{"formula": "amorphous InZnO_x (In/Zn = 1/1)", "case": "O atom (bonded to 3 In and 1 Zn at 2.00 to 2.25 Å), defect-free, melt-quenched sample 5", "xc": "HSE06 on r2SCAN geometries", "remark": "such values missed their lab check; a learned potential made the glass", "quadrupole coupling C_Q of ¹⁷O [MHz]": -2.89}
{"formula": "amorphous GaZnO_x (Ga/Zn = 5/1)", "case": "O atom (bonded to 2 Ga and 1 Zn; 2.70 Å from the defect) at an O vacancy with one H 2.9 Å away (charge -1; as H on metal; the missing O was bonded to 3 Ga; the metals nearest to the vacant site are Ga at 1.5 Å, Ga at 1.6 Å, Ga at 2.1 Å, Ga at 3.1 Å and Ga at 3.5 Å)", "xc": "LAK on r2SCAN geometries", "remark": "such values missed their lab check; a learned potential made the glass; metals trap two of the electrons", "quadrupole coupling C_Q of ¹⁷O [MHz]": 5.16}
{"formula": "amorphous indium gallium zinc oxide with an atomic ratio of In:Ga:Zn = 2:1:3", "case": "O atom (bonded to 3 In and 1 Zn; 2.99 Å from the defect) at interstitial H (charge +1; as a hydroxyl; nearest metals In at 2.5 Å, In at 2.7 Å, In at 2.8 Å, Zn at 2.9 Å and Zn at 3.1 Å)", "xc": "LAK on r2SCAN geometries", "remark": "such values missed their lab check; a learned potential made the glass", "quadrupole coupling C_Q of ¹⁷O [MHz]": 3.91}
{"formula": "amorphous indium gallium zinc oxide with an atomic ratio of In:Ga:Zn = 1:2:1", "case": "O atom (bonded to 1 In, 1 Ga and 1 Zn at 1.84 to 2.15 Å), defect-free, melt-quenched sample 6", "xc": "HSE06 on r2SCAN geometries", "remark": "such values missed their lab check; a learned potential made the glass", "quadrupole coupling C_Q of ¹⁷O [MHz]": 4.89}